{"formula": "monoclinic K2TaNbS6", "sg": "Pm", "xc": "AM05", "remark": "doubtful: it includes the strain energy of another functional's geometry", "KNbS3–KTaS3 mixing energy (R3m endmembers as reference) [meV/atom]": -0.219}